Relaxed structures from a DFT study of Ti substituting for Mo at the coincidence interface of tetragonal MoSi2(110) with Ta-terminated WC-type TaN(0001)

They can include metastable forms and reference structures, such as a clean host or a free molecule. Learned potentials proposed many of the starting structures, and made any amorphous part.

A periodic cell (Mo23N27Si48Ta36Ti), relaxed in r2SCAN with the first 30 atoms held:
135
Lattice="9.0347 0 0 4.4959 7.8367 0 -0.1181 0.2051 24.6637" pbc="T T T"
Si 6.396 1.415 0.064
Si 6.456 6.654 0.063
N 3.025 5.264 20.648
N 9.002 5.301 20.585
N 1.533 2.676 20.651
N 4.552 2.669 20.668
N 7.564 2.652 20.658
N 6.036 5.262 20.691
N 4.522 7.891 20.704
N 7.547 7.896 20.689
N 10.575 7.888 20.663
Ta 10.449 4.485 22.004
Ta 9.118 1.787 22.111
Ta 3.07 1.867 22.112
Ta 4.491 4.326 22.139
Ta 7.537 4.374 22.051
Ta 9.072 7.039 22.062
Ta 12.073 6.965 22.113
Ta 6.097 1.79 22.206
Ta 6.049 6.993 22.217
Si 8.618 5.545 24.273
Si 1.763 1.58 24.407
Si 4.114 2.877 24.397
Si 8.509 3.006 24.384
Si 4.082 5.661 24.409
Si 10.723 6.897 24.375
Mo 4.014 0.326 24.519
Mo 8.524 0.362 24.508
Mo 10.94 4.186 24.495
Mo 6.291 4.3 24.497
Si 9.831 3.399 2.032
Si 0.771 0.788 2.077
Si 5.268 0.767 2.143
Mo 3.039 2.081 2.081
Mo 7.564 2.108 2.086
Si 5.292 3.406 2.076
Si 3.03 4.695 2.055
Si 7.551 4.704 2.068
Mo 5.271 6.009 2.099
Mo 9.809 5.999 2.053
Si 7.562 7.326 2.146
Si 12.053 7.317 2.081
Mo 8.685 0.132 4.338
Si 4.144 2.736 4.346
Mo 6.42 4.049 4.34
Mo 10.935 4.05 4.336
Si 8.69 5.355 4.338
Si 10.919 6.648 4.341
Mo 4.172 0.124 4.356
Si 1.917 1.447 4.353
Si 6.443 1.446 4.361
Si 8.68 2.739 4.36
Si 4.16 5.358 4.364
Si 6.393 6.653 4.367
Si 0.771 0.776 6.633
Si 5.278 0.78 6.632
Mo 3.041 2.086 6.609
Mo 7.549 2.091 6.601
Si 5.293 3.393 6.603
Si 9.825 3.398 6.625
Si 3.015 4.681 6.622
Si 7.532 4.689 6.602
Mo 5.288 5.998 6.606
Mo 9.792 6.006 6.591
Si 7.548 7.322 6.633
Si 12.074 7.321 6.612
Si 8.698 5.366 8.818
Si 10.931 6.653 8.812
Mo 4.167 0.134 8.913
Ti 8.71 0.129 8.88
Si 1.897 1.435 8.937
Si 6.436 1.417 8.882
Si 4.153 2.741 8.911
Si 8.682 2.714 8.889
Mo 6.407 4.029 8.859
Mo 10.93 4.053 8.883
Si 4.161 5.361 8.89
Si 6.405 6.666 8.9
Si 7.561 4.721 10.889
Si 12.033 7.286 10.885
Mo 7.547 2.041 11.131
Mo 3.034 2.218 11.142
Mo 5.315 5.952 11.147
Mo 9.766 5.967 11.122
Si 0.78 0.694 11.225
Si 5.284 0.687 11.244
Si 5.382 3.372 11.212
Si 9.739 3.399 11.216
Si 2.998 4.781 11.229
Si 7.559 7.342 11.327
Ta 7.536 4.438 13.406
Ta 12.069 7.064 13.418
Ta 6.015 1.834 13.514
Ta 9.089 1.848 13.506
Ta 4.45 4.411 13.489
Ta 10.635 4.405 13.515
Ta 3.058 1.683 13.632
Ta 6.011 7.047 13.561
Ta 9.07 7.04 13.564
N 7.552 2.667 14.921
N 6.026 5.291 14.93
N 9.062 5.289 14.937
N 1.538 2.672 14.977
N 4.536 2.679 14.983
N 3.038 5.286 14.957
N 7.536 7.843 15.043
N 4.52 7.91 14.964
N 10.561 7.916 14.963
Ta 7.546 4.41 16.344
Ta 3.038 1.791 16.413
Ta 6.05 1.804 16.382
Ta 9.061 1.804 16.377
Ta 4.538 4.412 16.373
Ta 10.558 4.412 16.366
Ta 6.031 7.016 16.404
Ta 9.049 7.016 16.394
Ta 12.06 7.031 16.362
N 1.527 2.667 17.814
N 4.549 2.668 17.828
N 7.55 2.667 17.805
N 3.032 5.288 17.8
N 6.038 5.28 17.812
N 9.043 5.276 17.791
N 4.524 7.89 17.82
N 7.531 7.888 17.836
N 10.56 7.898 17.813
Ta 9.065 1.794 19.246
Ta 7.539 4.41 19.217
Ta 10.552 4.411 19.214
Ta 9.041 7.026 19.232
Ta 12.062 7.017 19.244
Ta 3.037 1.795 19.262
Ta 6.057 1.793 19.262
Ta 4.536 4.409 19.253
Ta 6.033 7.02 19.279

A slab (Mo23N27Si48Ta36Ti), relaxed in r2SCAN with the first 30 atoms held:
135
Lattice="9.0347 0 0 4.4959 7.8367 0 0 0 35.28" pbc="T T F"
N 6.079 0.051 13.647
N 7.564 2.652 13.641
N 10.568 2.676 13.634
N 3.025 5.264 13.631
N 9.002 5.301 13.569
N 3.051 0.059 13.673
N 9.061 0.054 13.688
N 4.552 2.669 13.652
N 6.036 5.262 13.674
Ta 7.537 4.374 15.035
Ta 10.449 4.485 14.988
Ta 9.072 7.039 15.046
Ta 9.118 1.787 15.095
Ta 3.07 1.867 15.096
Ta 4.491 4.326 15.123
Ta 12.073 6.965 15.097
Ta 6.097 1.79 15.19
Ta 6.049 6.993 15.201
Si 8.618 5.545 17.257
Si 1.763 1.58 17.391
Si 4.114 2.877 17.381
Si 8.509 3.006 17.367
Si 4.082 5.661 17.393
Si 10.723 6.897 17.359
Mo 4.014 0.326 17.503
Mo 8.524 0.362 17.492
Mo 10.94 4.186 17.479
Mo 6.291 4.3 17.481
Si 6.278 1.62 17.712
Si 6.337 6.859 17.71
Ta 3.038 1.795 6.507
Ta 6.049 1.796 6.507
Ta 9.061 1.794 6.506
Ta 4.537 4.408 6.507
Ta 7.546 4.408 6.502
Ta 10.56 4.407 6.5
Ta 6.034 7.02 6.509
Ta 9.046 7.021 6.503
Ta 12.059 7.02 6.506
N 0.031 0.053 7.975
N 3.039 0.054 7.973
N 6.055 0.055 7.971
N 1.529 2.664 7.97
N 4.541 2.666 7.975
N 7.552 2.664 7.971
N 3.03 5.279 7.97
N 6.037 5.28 7.973
N 9.05 5.279 7.965
Ta 10.559 4.407 9.349
Ta 3.037 1.795 9.363
Ta 6.049 1.794 9.364
Ta 9.06 1.793 9.361
Ta 4.536 4.407 9.363
Ta 7.545 4.407 9.353
Ta 6.033 7.02 9.369
Ta 9.045 7.021 9.354
Ta 12.058 7.02 9.361
N 0.035 0.051 10.81
N 3.035 0.054 10.807
N 6.056 0.059 10.803
N 1.53 2.661 10.796
N 4.545 2.662 10.811
N 7.548 2.659 10.801
N 3.031 5.278 10.796
N 6.034 5.284 10.806
N 9.047 5.28 10.782
Ta 3.037 1.793 12.238
Ta 6.055 1.791 12.247
Ta 9.066 1.792 12.231
Ta 4.535 4.407 12.24
Ta 7.538 4.409 12.208
Ta 10.551 4.409 12.199
Ta 9.04 7.026 12.212
Ta 12.061 7.015 12.232
Ta 6.034 7.02 12.259
Si 0.652 0.995 19.722
Mo 2.922 2.288 19.728
Mo 7.446 2.316 19.735
Si 5.176 3.615 19.723
Si 9.712 3.608 19.678
Si 2.913 4.903 19.701
Si 7.435 4.913 19.716
Mo 5.153 6.217 19.747
Mo 9.692 6.207 19.703
Si 11.935 7.524 19.728
Si 5.151 0.976 19.79
Si 7.445 7.533 19.791
Mo 4.056 0.336 22.002
Mo 8.568 0.341 21.992
Si 1.801 1.658 21.989
Si 6.326 1.658 22.01
Si 4.032 2.948 21.991
Si 8.561 2.951 22.007
Mo 6.304 4.262 21.99
Mo 10.819 4.26 21.98
Si 4.043 5.567 22.008
Si 8.574 5.565 21.992
Si 6.278 6.862 22.008
Si 10.799 6.857 21.988
Mo 2.92 2.299 24.248
Mo 9.684 6.218 24.25
Si 0.654 0.991 24.262
Si 5.178 0.991 24.272
Mo 7.438 2.301 24.253
Si 5.185 3.609 24.262
Si 9.7 3.61 24.264
Si 2.9 4.904 24.253
Si 7.422 4.904 24.262
Mo 5.165 6.217 24.259
Si 7.43 7.528 24.262
Si 11.947 7.531 24.262
Mo 4.049 0.338 26.49
Mo 8.563 0.353 26.514
Si 1.808 1.656 26.542
Si 4.03 2.943 26.542
Mo 6.31 4.245 26.515
Mo 10.824 4.261 26.489
Si 4.052 5.572 26.53
Si 8.574 5.574 26.542
Si 6.281 6.863 26.532
Si 10.795 6.861 26.542
Si 6.338 1.663 26.564
Si 8.536 2.936 26.562
Si 5.156 0.979 28.697
Mo 2.918 2.299 28.695
Si 9.717 3.621 28.696
Mo 5.167 6.217 28.66
Mo 9.685 6.218 28.695
Si 0.671 0.925 28.791
Si 5.167 3.672 28.791
Si 2.888 4.898 28.771
Si 7.374 4.951 28.791
Si 7.446 7.537 28.772
Si 11.995 7.484 28.791
Ti 7.437 2.3 28.912

A slab (Mo23N27Si48Ta36Ti), relaxed in r2SCAN with the first 30 atoms held:
135
Lattice="9.0347 0 0 4.4959 7.8367 0 0 0 35.28" pbc="T T F"
N 6.079 0.051 13.647
N 7.564 2.652 13.641
N 10.568 2.676 13.634
N 3.025 5.264 13.631
N 9.002 5.301 13.569
N 3.051 0.059 13.673
N 9.061 0.054 13.688
N 4.552 2.669 13.652
N 6.036 5.262 13.674
Ta 7.537 4.374 15.035
Ta 10.449 4.485 14.988
Ta 9.072 7.039 15.046
Ta 9.118 1.787 15.095
Ta 3.07 1.867 15.096
Ta 4.491 4.326 15.123
Ta 12.073 6.965 15.097
Ta 6.097 1.79 15.19
Ta 6.049 6.993 15.201
Si 8.618 5.545 17.257
Si 1.763 1.58 17.391
Si 4.114 2.877 17.381
Si 8.509 3.006 17.367
Si 4.082 5.661 17.393
Si 10.723 6.897 17.359
Mo 4.014 0.326 17.503
Mo 8.524 0.362 17.492
Mo 10.94 4.186 17.479
Mo 6.291 4.3 17.481
Si 6.278 1.62 17.712
Si 6.337 6.859 17.71
Ta 3.038 1.795 6.507
Ta 6.049 1.796 6.507
Ta 9.061 1.794 6.506
Ta 4.537 4.408 6.507
Ta 7.546 4.407 6.502
Ta 10.56 4.407 6.5
Ta 6.034 7.02 6.509
Ta 9.046 7.021 6.503
Ta 12.059 7.02 6.506
N 0.031 0.053 7.975
N 3.039 0.054 7.973
N 6.055 0.055 7.971
N 1.529 2.663 7.97
N 4.541 2.665 7.975
N 7.551 2.664 7.971
N 3.03 5.279 7.97
N 6.037 5.28 7.973
N 9.05 5.279 7.965
Ta 10.559 4.407 9.349
Ta 3.037 1.794 9.362
Ta 6.049 1.794 9.364
Ta 9.06 1.793 9.361
Ta 4.535 4.407 9.363
Ta 7.545 4.407 9.353
Ta 6.033 7.02 9.369
Ta 9.045 7.021 9.354
Ta 12.058 7.02 9.361
N 0.035 0.051 10.81
N 3.035 0.054 10.807
N 6.056 0.059 10.802
N 1.53 2.661 10.796
N 4.545 2.662 10.811
N 7.548 2.659 10.801
N 3.031 5.278 10.796
N 6.034 5.284 10.806
N 9.046 5.28 10.782
Ta 3.037 1.793 12.238
Ta 6.055 1.791 12.247
Ta 9.066 1.792 12.231
Ta 4.535 4.407 12.24
Ta 7.538 4.409 12.208
Ta 10.551 4.409 12.199
Ta 9.04 7.026 12.212
Ta 12.061 7.015 12.232
Ta 6.034 7.02 12.259
Si 0.653 0.996 19.724
Mo 2.923 2.289 19.726
Mo 7.446 2.318 19.732
Si 5.176 3.615 19.724
Si 9.713 3.608 19.679
Si 2.914 4.904 19.701
Si 7.436 4.913 19.716
Mo 5.155 6.216 19.746
Mo 9.693 6.207 19.701
Si 11.935 7.524 19.73
Si 5.152 0.976 19.79
Si 7.444 7.533 19.791
Mo 4.057 0.336 22
Mo 8.569 0.343 21.985
Si 1.8 1.657 21.996
Si 6.327 1.655 22.007
Si 4.033 2.949 21.993
Si 8.567 2.951 22.003
Mo 6.306 4.261 21.995
Mo 10.821 4.261 21.978
Si 4.041 5.569 22.01
Si 8.575 5.566 21.995
Si 6.279 6.866 22.009
Si 10.804 6.859 21.994
Mo 2.926 2.302 24.243
Mo 9.682 6.216 24.244
Si 0.657 0.99 24.275
Si 5.177 0.989 24.265
Mo 7.442 2.298 24.251
Si 5.181 3.609 24.268
Si 9.705 3.611 24.257
Si 2.902 4.907 24.258
Si 7.427 4.91 24.267
Mo 5.165 6.221 24.252
Si 7.431 7.529 24.267
Si 11.95 7.529 24.274
Mo 4.056 0.341 26.495
Si 6.32 1.656 26.538
Si 4.03 2.943 26.546
Si 8.555 2.951 26.537
Mo 6.304 4.259 26.505
Mo 10.821 4.259 26.493
Si 4.052 5.568 26.537
Si 8.578 5.576 26.546
Si 6.288 6.863 26.539
Ti 8.573 0.341 26.55
Si 1.792 1.646 26.552
Si 10.815 6.872 26.552
Mo 2.934 2.308 28.7
Mo 7.445 2.29 28.681
Mo 5.163 6.229 28.682
Mo 9.674 6.211 28.7
Si 0.644 0.981 28.837
Si 5.16 0.973 28.764
Si 5.209 3.625 28.806
Si 9.724 3.616 28.763
Si 2.884 4.902 28.763
Si 7.399 4.893 28.806
Si 7.448 7.546 28.765
Si 11.964 7.537 28.837

A slab (Mo23N27Si48Ta36Ti), relaxed in r2SCAN with the first 30 atoms held:
135
Lattice="9.0347 0 0 4.4959 7.8367 0 0 0 35.28" pbc="T T F"
N 6.079 0.051 13.647
N 7.564 2.652 13.641
N 10.568 2.676 13.634
N 3.025 5.264 13.631
N 9.002 5.301 13.569
N 3.051 0.059 13.673
N 9.061 0.054 13.688
N 4.552 2.669 13.652
N 6.036 5.262 13.674
Ta 7.537 4.374 15.035
Ta 10.449 4.485 14.988
Ta 9.072 7.039 15.046
Ta 9.118 1.787 15.095
Ta 3.07 1.867 15.096
Ta 4.491 4.326 15.123
Ta 12.073 6.965 15.097
Ta 6.097 1.79 15.19
Ta 6.049 6.993 15.201
Si 8.618 5.545 17.257
Si 1.763 1.58 17.391
Si 4.114 2.877 17.381
Si 8.509 3.006 17.367
Si 4.082 5.661 17.393
Si 10.723 6.897 17.359
Mo 4.014 0.326 17.503
Mo 8.524 0.362 17.492
Mo 10.94 4.186 17.479
Mo 6.291 4.3 17.481
Si 6.278 1.62 17.712
Si 6.337 6.859 17.71
Ti 7.535 0.927 4.498
Ta 3.037 1.805 6.505
Ta 6.016 1.814 6.537
Ta 9.089 1.812 6.533
Ta 4.527 4.402 6.505
Ta 7.547 4.428 6.476
Ta 10.569 4.401 6.498
Ta 6.053 7.009 6.483
Ta 9.029 7.011 6.475
Ta 12.058 6.985 6.534
N 0.035 0.051 7.962
N 3.039 0.051 7.96
N 6.051 0.052 7.958
N 1.555 2.679 7.981
N 4.513 2.682 7.987
N 7.552 2.669 7.958
N 3.03 5.247 7.981
N 6.04 5.281 7.96
N 9.047 5.28 7.951
Ta 7.545 4.406 9.348
Ta 9.046 7.022 9.349
Ta 3.037 1.792 9.367
Ta 6.048 1.795 9.369
Ta 9.061 1.794 9.365
Ta 4.538 4.409 9.367
Ta 10.556 4.409 9.353
Ta 6.032 7.021 9.363
Ta 12.059 7.018 9.366
N 0.035 0.05 10.809
N 3.035 0.051 10.805
N 6.056 0.059 10.801
N 1.531 2.662 10.797
N 4.545 2.663 10.812
N 7.549 2.659 10.8
N 3.031 5.278 10.797
N 6.036 5.285 10.804
N 9.044 5.282 10.78
Ta 3.037 1.792 12.239
Ta 6.056 1.791 12.248
Ta 9.066 1.792 12.231
Ta 4.536 4.407 12.241
Ta 7.538 4.41 12.207
Ta 10.551 4.409 12.2
Ta 9.039 7.026 12.211
Ta 12.061 7.015 12.232
Ta 6.034 7.02 12.258
Si 0.652 0.994 19.723
Mo 2.922 2.288 19.727
Mo 7.447 2.315 19.731
Si 5.177 3.615 19.724
Si 9.712 3.608 19.678
Si 2.913 4.903 19.703
Si 7.434 4.912 19.718
Mo 5.153 6.217 19.744
Mo 9.692 6.207 19.702
Si 11.936 7.524 19.729
Si 5.151 0.976 19.79
Si 7.445 7.532 19.794
Mo 4.057 0.335 22.004
Mo 8.57 0.337 21.986
Si 1.801 1.658 21.988
Si 6.329 1.659 22.012
Si 4.032 2.948 21.989
Si 8.559 2.949 22.008
Mo 6.302 4.264 21.985
Mo 10.818 4.258 21.983
Si 4.044 5.567 22.013
Si 8.574 5.564 21.991
Si 6.277 6.861 22.014
Si 10.799 6.856 21.986
Mo 2.919 2.298 24.246
Mo 7.438 2.299 24.239
Mo 9.685 6.217 24.247
Si 0.653 0.992 24.255
Si 5.184 0.993 24.287
Si 5.186 3.605 24.255
Si 9.694 3.606 24.279
Si 2.895 4.901 24.259
Si 7.424 4.901 24.255
Mo 5.166 6.216 24.267
Si 7.434 7.53 24.268
Si 11.945 7.533 24.254
Mo 8.57 0.342 26.495
Mo 4.073 0.351 26.512
Si 1.804 1.653 26.529
Si 4.032 2.943 26.529
Mo 10.8 4.247 26.511
Mo 6.304 4.253 26.493
Si 4.05 5.568 26.548
Si 8.572 5.572 26.529
Si 10.799 6.862 26.529
Si 6.356 1.672 26.598
Si 8.519 2.925 26.597
Si 6.285 6.862 26.55
Si 0.656 0.95 28.736
Mo 2.914 2.297 28.676
Si 5.186 3.63 28.733
Si 7.401 4.913 28.733
Mo 5.171 6.209 28.679
Mo 9.688 6.221 28.677
Si 11.981 7.509 28.736
Si 5.155 0.982 28.781
Si 9.714 3.622 28.78
Si 2.87 4.883 28.801
Si 7.467 7.546 28.802

A slab (Mo23N27Si48Ta36Ti, net moment 1.1 μB), relaxed in r2SCAN with the first 30 atoms held:
135
Lattice="9.0347 0 0 4.4959 7.8367 0 0 0 35.28" pbc="T T F"
N 6.079 0.051 13.647
N 7.564 2.652 13.641
N 10.568 2.676 13.634
N 3.025 5.264 13.631
N 9.002 5.301 13.569
N 3.051 0.059 13.673
N 9.061 0.054 13.688
N 4.552 2.669 13.652
N 6.036 5.262 13.674
Ta 7.537 4.374 15.035
Ta 10.449 4.485 14.988
Ta 9.072 7.039 15.046
Ta 9.118 1.787 15.095
Ta 3.07 1.867 15.096
Ta 4.491 4.326 15.123
Ta 12.073 6.965 15.097
Ta 6.097 1.79 15.19
Ta 6.049 6.993 15.201
Si 8.618 5.545 17.257
Si 1.763 1.58 17.391
Si 4.114 2.877 17.381
Si 8.509 3.006 17.367
Si 4.082 5.661 17.393
Si 10.723 6.897 17.359
Mo 4.014 0.326 17.503
Mo 8.524 0.362 17.492
Mo 10.94 4.186 17.479
Mo 6.291 4.3 17.481
Si 6.278 1.62 17.712
Si 6.337 6.859 17.71
Ti 7.548 0.923 4.465
Ta 3.037 1.797 6.505
Ta 6.024 1.809 6.528
Ta 9.083 1.808 6.526
Ta 4.534 4.406 6.505
Ta 7.546 4.423 6.479
Ta 10.562 4.405 6.498
Ta 6.048 7.012 6.485
Ta 9.033 7.014 6.479
Ta 12.058 6.992 6.526
N 0.035 0.051 7.963
N 3.039 0.053 7.961
N 6.051 0.052 7.96
N 1.55 2.675 7.978
N 4.52 2.678 7.983
N 7.552 2.668 7.96
N 3.03 5.255 7.978
N 6.038 5.281 7.961
N 9.049 5.279 7.953
Ta 7.545 4.406 9.348
Ta 9.046 7.021 9.349
Ta 3.037 1.793 9.366
Ta 6.048 1.795 9.369
Ta 9.06 1.794 9.366
Ta 4.537 4.408 9.366
Ta 10.558 4.408 9.352
Ta 6.032 7.02 9.363
Ta 12.058 7.019 9.366
N 0.036 0.05 10.809
N 3.035 0.052 10.805
N 6.055 0.059 10.801
N 1.53 2.662 10.797
N 4.545 2.663 10.812
N 7.549 2.66 10.8
N 3.031 5.278 10.797
N 6.036 5.285 10.804
N 9.045 5.281 10.78
Ta 3.037 1.792 12.238
Ta 6.055 1.791 12.247
Ta 9.066 1.792 12.231
Ta 4.536 4.407 12.24
Ta 7.538 4.41 12.207
Ta 10.551 4.409 12.2
Ta 9.039 7.026 12.21
Ta 12.061 7.015 12.232
Ta 6.034 7.02 12.258
Si 0.652 0.994 19.724
Mo 2.922 2.288 19.727
Mo 7.447 2.316 19.731
Si 5.176 3.615 19.725
Si 9.712 3.608 19.678
Si 2.913 4.903 19.703
Si 7.435 4.913 19.718
Mo 5.154 6.216 19.743
Mo 9.692 6.207 19.702
Si 11.936 7.524 19.73
Si 5.151 0.976 19.79
Si 7.445 7.533 19.794
Mo 4.057 0.337 22.004
Mo 8.57 0.337 21.983
Si 1.8 1.658 21.988
Si 6.329 1.659 22.012
Si 4.031 2.949 21.99
Si 8.559 2.949 22.009
Mo 6.302 4.265 21.986
Mo 10.818 4.26 21.982
Si 4.043 5.568 22.013
Si 8.574 5.566 21.991
Si 6.277 6.862 22.013
Si 10.8 6.858 21.986
Mo 2.915 2.299 24.245
Mo 7.442 2.294 24.237
Mo 9.687 6.222 24.247
Si 0.651 0.99 24.259
Si 5.183 0.995 24.287
Si 5.185 3.603 24.255
Si 9.694 3.608 24.279
Si 2.894 4.905 24.259
Si 7.428 4.902 24.255
Mo 5.164 6.22 24.265
Si 7.432 7.534 24.268
Si 11.949 7.534 24.258
Mo 8.575 0.333 26.519
Mo 4.069 0.357 26.511
Si 1.78 1.648 26.531
Si 4.012 2.941 26.531
Mo 6.309 4.247 26.466
Mo 10.797 4.254 26.51
Si 4.061 5.548 26.542
Si 8.585 5.589 26.531
Si 6.297 6.843 26.544
Si 10.816 6.882 26.531
Si 6.355 1.675 26.597
Si 8.519 2.928 26.595
Mo 2.826 2.274 28.674
Si 5.211 3.505 28.706
Si 7.498 4.83 28.707
Mo 5.241 6.089 28.671
Mo 9.752 6.286 28.675
Si 0.682 0.816 28.789
Si 5.094 1.02 28.801
Si 9.713 3.695 28.8
Si 2.903 4.851 28.79
Si 12.085 7.419 28.79
Si 7.479 7.502 28.791
